Computed values

Crystal; Symmetry; Case; Theory; Remark; Result
two-dimensional MoS2 monolayer; -; one impact of a neutral 25 eV Kr atom, normal incidence, impact line 1.44 Å from one top S atom and 1.89 Å from another top S atom, slab at 0 K, at peak force on the projectile; RPBE on r2SCAN geometries; "not checked against measurements; one trajectory, not a mean"; P.E. w.r.t. the resting slab and a non-interacting projectile 10.29 eV
V2N; P-31m; B interstitial, boron in its most stable position, adjacent to 6 V and 1 N, with off-site displacement of host N; DFT-r2SCAN; rough, from a coarse k-mesh; V_rel 6.5 Å^3
the reactant complex of the gas-phase ligand exchange WO2Cl2 + Ga(CH3)3 → WO2(CH3)Cl + Ga(CH3)2Cl; -; singlet; ωB97X-D3(BJ); -; "entropy minus the summed entropies of the isolated reactants, all at 1 bar and 298 K -190.4 J/(mol K); r(O–Ga) for the extra bond linking the two reactants 2.09 Å; MBO of the extra O–Ga bond between the two reactants 0.33; Hirshfeld partial charge summed over the first reactant's atoms -0.02 e"
anatase TiO2; I41/amd; Ni on Ti's site, charge +2, spin 1, about C2 symmetry, nucleus: Ni with 6 O at 1.84 to 1.86 Å, part of the defect, 1.84 Å from the atom with the most spin; r2SCAN on HSE06 geometries; "not checked against measurements; a lower, rearranged state exists"; NQCC of ⁶¹Ni -18.0 MHz
(-111)-oriented monoclinic ZrO2 after surface hydroxylation (4.5 × 10¹⁴ OH/cm² in bridging sites); -; "C atom (bonded to 3 H and C; one of 4 alike) of intact adsorbed Hf(NEtMe)4, coverage = 0.75/nm2"; r2SCAN on r2SCAN+rVV10 geometries; "at best metastable, as a reacted form is lower; a bond of the surface opens"; "C Bader charge (ground state) 0.08 e; Bader atomic charge q(C) in the core-hole final state, hole charge counted -1.09 e; number of electrons gained by the adsorbate on core-hole formation from Bader analysis, which overestimates the charge transfer 0.16; spread of the C 1s initial-state shifts across like atoms (highest minus lowest) 0.29 eV"
bare GaN(10-10); -; ordered monolayer of the carboxylic acid C12H25NO2 (R-COOH → RCOO* + H*, R = 11-aminoundecyl, H* on a surface anion); optB88-vdW on rev-vdW-DF2 geometries; this kind of calculation missed its lab check; packing density with the lowest energy per molecule among 2.43, 3.04 and 4.06 3.04 molecules/nm²
AlAs; F-43m; recoiling Al atom, 10.9 eV PKA bonded to 4 As, 144-atom supercell, 0 K, recoil along [-1 1 0.2], 43° from the direction to a bonded neighbor, impact parameter 0.6 Å relative to the Al atom 4.0 Å ahead, single trajectory; RPBE on r2SCAN geometries; not checked against measurements; stored energy of the relaxed damage 4.71 eV
In-Ga-Zn oxide (amorphous, 1:2:1 metal atomic ratio); -; "O atom (bonded to 3 Ga; 3.51 Å from the defect) at interstitial H (charge -1; as a hydroxyl; nearest metals Zn at 2.5 Å, Zn at 2.5 Å, Ga at 2.6 Å, Ga at 2.6 Å and Ga at 2.9 Å)"; LAK on r2SCAN geometries; "such values missed their lab check; a learned potential made the glass; metals trap two of the electrons, and in HSE06 such forms are almost never as stable as charge +1; includes a lasting rearrangement of the glass"; nuclear quadrupole coupling constant C_Q of ¹⁷O 4.63 MHz
SiH3SiHSiH3 adsorbed on Si-terminated PtSi(011) (axes b < a < c) precovered with 15.8 Si per nm²; -; 1.58 nm² cell; optB88-vdW//rev-vdW-DF2; "the same calculation in rev-vdW-DF2 missed its lab check on clean surfaces; the surface itself rearranges; the layer rearranges into a lower form than its reference; the search may have missed a lower arrangement of the layer"; "E_f (vs. SiH4(g), H2(g)) -1.29 eV; coverage-induced change in adsorption energy from the clean surface (positive if weaker) -0.11 eV"
gaseous AsMe2(iPr); -; name: isopropyldimethylarsine; G0W0@ωB97X-D3(BJ)//ωB97X-D3(BJ); -; "IE of occupied level 7, numbered from the top with degenerate levels merged 14.5 eV; IE of occupied level 8, numbered from the top with degenerate levels merged 15.1 eV; IE of occupied level 9, numbered from the top with degenerate levels merged 15.5 eV; IE of occupied level 10, numbered from the top with degenerate levels merged 17.4 eV; IE of occupied level 11, numbered from the top with degenerate levels merged 19.5 eV"
bixbyite In2O3; Ia-3; O–Hf defect pair (O(i)–Hf(In)), most stable configuration of each charge state; DFT-HSE06; "the pair may not be bound; not checked against measurements"; "transition level ε(+/2+) measured from the VBM 0.28 eV; linear pressure coefficient of ε(+2/+1) − E_VBM -20 meV/GPa; pressure dependence of the (+2/+1) level depth below E_C, d(E_C − E_T)/dP 57 meV/GPa"
AlN; -; H–Y defect pair (H(i)–Y(Al)), charge 0, spin 1/2, about Cs symmetry, nucleus: N with 3 Al at 1.87 Å and 1 Y at 2.22 Å, 2.28 Å from the atom with the most spin; PBEsol on HSE06 geometries; this charge is never the stable one; "a_iso(¹⁴N) 4.57 MHz; ¹⁴N anisotropic hyperfine constant b (A∥ = a + 2b) 2.36 MHz; e²Qq/h (¹⁴N) -0.93 MHz; Voronoi spin population of the atom 0.043 electrons"